Within r2SCAN, LaZnGa3 in I4mm, No. 107 is found to have a density ρ of 6.92 g/cc, a formation energy with respect to competing phases of -8 meV/atom, an atomisation energy per atom of 3.37 eV/atom and an electronic DOS g(E_F) of 0.24 per eV per atom.

Within r2SCAN, Ba4TiO6 in R-3c, No. 167 is found to have a density ρ of 5.99 g/cc, a formation energy with respect to competing phases of 69 meV/atom and an atomisation energy per atom of 5.75 eV/atom.

BaIr2B2 in I4/mmm, No. 139 was studied in r2SCAN, where its density ρ equals 10.16 g/cc, its formation energy with respect to competing phases equals -32 meV/atom, its atomisation energy per atom equals 6.34 eV/atom and its electronic DOS g(E_F) equals 0.23 per eV per atom.

Within r2SCAN, Ag3ZnIn in P21/m, No. 11 is found to have a density ρ of 9.48 g/cc, a formation energy with respect to competing phases of 21 meV/atom, an atomisation energy per atom of 2.52 eV/atom and an electronic DOS g(E_F) of 0.25 per eV per atom.

Within r2SCAN+rVV10, Nb3P2 in Pnma is found to have a density ρ of 7.15 g/cc, a formation energy with respect to competing phases of 34 meV/atom, an atomisation energy per atom of 6.48 eV/atom and an electronic DOS g(E_F) of 0.51 per eV per atom.

Within r2SCAN, ordered Sr0.5Ca0.5P in P-62m, No. 189 is found to have a density ρ of 3.00 g/cc, a formation energy with respect to competing phases of -4 meV/atom and an atomisation energy per atom of 3.93 eV/atom.

Ca3Ga2N4 in C2/c, No. 15 was studied in r2SCAN, where its density ρ equals 4.27 g/cc, its formation energy with respect to competing phases equals -37 meV/atom and its atomisation energy per atom equals 4.38 eV/atom. Experiment gives it a density of 4.211 g/cm³ (α, monoclinic, X-ray density).

Within r2SCAN+rVV10, LiBaSb in P63/mmc, No. 194 is found to have a density ρ of 4.66 g/cc, a formation energy with respect to competing phases of -69 meV/atom and an atomisation energy per atom of 3.36 eV/atom.

Within r2SCAN+rVV10, PrCrSe3 in Pnma is found to have a density ρ of 6.47 g/cc and a formation energy with respect to competing phases of -16 meV/atom.

Within r2SCAN+rVV10, pyrite-type MgSe2 in Pa-3 is found to have a density ρ of 4.53 g/cc, a formation energy with respect to competing phases of -22 meV/atom and an atomisation energy per atom of 3.41 eV/atom.

Within r2SCAN+rVV10, InSnSb in P3m1, No. 156 is found to have a density ρ of 6.83 g/cc, a formation energy with respect to competing phases of 110 meV/atom, an atomisation energy per atom of 2.99 eV/atom and an electronic DOS g(E_F) of 0.36 per eV per atom.

Cu3BS4 in I-42m, No. 121 was studied in r2SCAN+rVV10, where its density ρ equals 4.42 g/cc, its formation energy with respect to competing phases equals -17 meV/atom, its atomisation energy per atom equals 4.27 eV/atom and its electronic DOS g(E_F) equals 0.58 per eV per atom.

Within r2SCAN, Sc2Zr2Co2In5 in Pbam, No. 55 is found to have a density ρ of 7.22 g/cc, a formation energy with respect to competing phases of 58 meV/atom, an atomisation energy per atom of 4.09 eV/atom and an electronic DOS g(E_F) of 0.54 per eV per atom.

Within r2SCAN, Sc5In2O2 in Imma, No. 74 is found to have a density ρ of 4.70 g/cc, a formation energy with respect to competing phases of 60 meV/atom, an atomisation energy per atom of 5.09 eV/atom and an electronic DOS g(E_F) of 0.56 per eV per atom.

LaMgAl3 in I-4m2, No. 119 was studied in r2SCAN, where its density ρ equals 3.61 g/cc, its formation energy with respect to competing phases equals 24 meV/atom, its atomisation energy per atom equals 3.64 eV/atom and its electronic DOS g(E_F) equals 0.38 per eV per atom.

Fe5Co6Ge in Immm was studied in r2SCAN, where its density ρ equals 8.46 g/cc, its formation energy with respect to competing phases equals 5 meV/atom, its atomisation energy per atom equals 4.84 eV/atom and its electronic DOS g(E_F) equals 0.26 per eV per atom.

LiCuIn2Se4 in I-4, No. 82 was studied in r2SCAN, where its density ρ equals 5.05 g/cc, its formation energy with respect to competing phases equals 4 meV/atom and its atomisation energy per atom equals 3.35 eV/atom.

LiCa3OsO6 in R-3c was studied in r2SCAN, where its density ρ equals 5.17 g/cc, its formation energy with respect to competing phases equals -27 meV/atom and its atomisation energy per atom equals 5.52 eV/atom.

Within r2SCAN, HfPdAu2 in Pmmn, No. 59 is found to have a density ρ of 16.36 g/cc, a formation energy with respect to competing phases of -14 meV/atom, an atomisation energy per atom of 4.98 eV/atom and an electronic DOS g(E_F) of 0.39 per eV per atom.

Bi3InS6 in P21/m, No. 11 was studied in r2SCAN+rVV10, where its density ρ equals 6.33 g/cc, its formation energy with respect to competing phases equals 45 meV/atom and its atomisation energy per atom equals 3.35 eV/atom.

Within r2SCAN+U, monoclinic Gd2MoO6 is found to have a density ρ of 7.07 g/cc and a formation energy with respect to competing phases of -51 meV/atom.

Within PBEsol, L21 MgNi2Sb is found to have a density ρ of 7.73 g/cc, a formation energy with respect to competing phases of 70 meV/atom and an electronic DOS g(E_F) of 0.41 per eV per atom.

LuSnSbO6 in P312, No. 149 was studied in r2SCAN, where its density ρ equals 7.42 g/cc, its formation energy with respect to competing phases equals 31 meV/atom and its atomisation energy per atom equals 5.35 eV/atom.

VMnGa5 in Cmmm, No. 65 was studied in r2SCAN, where its density ρ equals 7.19 g/cc, its formation energy with respect to competing phases equals 27 meV/atom, its atomisation energy per atom equals 3.37 eV/atom and its electronic DOS g(E_F) equals 0.25 per eV per atom.

Hg8Bi in P-1 was studied in r2SCAN+rVV10, where its density ρ equals 12.67 g/cc, its atomisation energy per atom equals 0.92 eV/atom and its electronic DOS g(E_F) equals 0.32 per eV per atom.

Rb2K12Se7 in R-3, No. 148 was studied in r2SCAN, where its density ρ equals 2.44 g/cc, its formation energy with respect to competing phases equals 6 meV/atom and its atomisation energy per atom equals 2.69 eV/atom.

LaOSe in Cmce, No. 64 was studied in r2SCAN+rVV10, where its density ρ equals 6.24 g/cc, its formation energy with respect to competing phases equals 25 meV/atom and its atomisation energy per atom equals 6.13 eV/atom.

CuMg2GaSe4 in I-42m, No. 121 was studied in r2SCAN, where its density ρ equals 4.30 g/cc, its formation energy with respect to competing phases equals 30 meV/atom and its atomisation energy per atom equals 3.53 eV/atom.

Tl3SiTe3 in P-1, No. 2 was studied in r2SCAN, where its density ρ equals 6.93 g/cc, its formation energy with respect to competing phases equals -27 meV/atom and its atomisation energy per atom equals 2.87 eV/atom. When it is measured, the density is 7.37 g/cm³ (triclinic, X-ray density from lattice parameters).

ottemannite tin sesquisulfide in Pnma, No. 62 was studied in r2SCAN+rVV10, where its density ρ equals 4.67 g/cc, its formation energy with respect to competing phases equals -1 meV/atom and its atomisation energy per atom equals 3.76 eV/atom. Experimentally, it has a density of 4.806 g/cm³ (ottemannite, calculated from X-ray cell).

Within r2SCAN, zinc-blende AlAs in F-43m is found to have a density ρ of 3.70 g/cc, a formation energy with respect to competing phases of -626 meV/atom and an atomisation energy per atom of 3.86 eV/atom. Experimentally, it has a density of 3.717 g/cm³ (zincblende, 300 K) and a cohesive energy of 179 kcal/mol (zincblende).

Within r2SCAN, Y4CN in Imma, No. 74 is found to have a density ρ of 4.83 g/cc, a formation energy with respect to competing phases of 40 meV/atom, an atomisation energy per atom of 5.64 eV/atom and an electronic DOS g(E_F) of 0.58 per eV per atom.